Calculated properties

crystal  functional  remark  refractive index at 1550 nm
a-Ge47Te34S19 (at.%)  r²SCAN with HSE06's shift  a learned potential made the glass  4.150